According to hybrid DFT (HSE06), a vacant Si site near the interface between a SiO₂ overlayer and Si₀.₇₅Ge₀.₂₅(110) constrained to the in-plane lattice of Si (2.6 Å into the Si0.75Ge0.25 from interface 2, at a site bonded to 2 Ge + 2 Si) (remark: one site in one model; this method missed its lab check) has a transition level above valence band of Si0.75Ge0.25 (-1/-2) of 0.86 eV, a transition level below conduction band of Si0.75Ge0.25 (-1/-2) of 0.04 eV, a transition level above valence band of amorphous SiO2 (-1/-2) of 4.72 eV and a transition level below conduction band of amorphous SiO2 (-1/-2) of 2.75 eV.